Calculated properties

| Formula | Space group | Case | Theory | Remark | Energy of substitution [eV] |
|---|---|---|---|---|---|
| AlB2-type TiB2 | P6/mmm | F substituting for B, 1 in 16 | r²SCAN | - | 3.54 |
| monoclinic stannous oxalate (SnC2O4) | C2/c, #15 | Si_C, 1 in 12 | r²SCAN | doubtful: it includes the strain energy of another functional's geometry | -1.52 |
| thortveitite (scandium pyrosilicate) | C2/m, #12 | vanadium replacing Si, 1 in 8 | LDA | doubtful: it includes the strain energy of another functional's geometry | 1.99 |
| orthorhombic B2GeTa5 | Fmmm, #69 | Zr_Ta (4-fold site), 1 in 20 | r²SCAN | - | 1.18 |